Within r2SCAN, interstitial H (charge 0; as H on metal; nearest metals Zn at 1.9 Å, Zn at 1.9 Å, Zn at 2.8 Å, Ga at 2.9 Å and Ga at 3.4 Å) in Ga-Zn-O in the amorphous phase (Ga:Zn at. ratio 1:2) (remark: not checked against measurements; a learned potential made the glass; the structure isn't a minimum in HSE06; this form is never the stable one in HSE06) is found to have an rms EPR linewidth ΔB_rms (whole pattern, In, Ga and H hyperfine structure) of 16.3 mT, an rms EPR linewidth ΔB_rms (whole pattern, In, Ga and H hyperfine structure, top-contributing nucleus left out) of 0.8 mT and a spin-density participation ratio normalised to a cell of about 160 atoms of 0.038.